[r2SCAN+rVV10//rev-vdW-DF2] Al(N(CH3)2)3 adsorbed on Al/Sc-terminated Al3Sc(111) precovered with 3.4 N(CH3)2 per nm², 2.03 nm² cell (remark: the same calculation in rev-vdW-DF2 missed its lab check on clean surfaces; it binds differently on the clean surface): coverage-induced change in adsorption energy from the clean surface (positive if weaker) = 1.51 eV
[r2SCAN+rVV10//rev-vdW-DF2] SiHI2 coadsorbed with a pre-existing CH3 adlayer (10.3 per nm²) on Si-terminated C54-TiSi2(111), 1.36 nm² cell (remark: the same calculation in rev-vdW-DF2 missed its lab check on clean surfaces; the surface itself rearranges; includes a transfer of charge that depends on the cell, and is probably overstated; the layer has a lower arrangement that the search missed; may include a further rebuilding of the surface; it binds differently on the clean surface): coverage-induced change in adsorption energy from the clean surface (positive if weaker) = 1.64 eV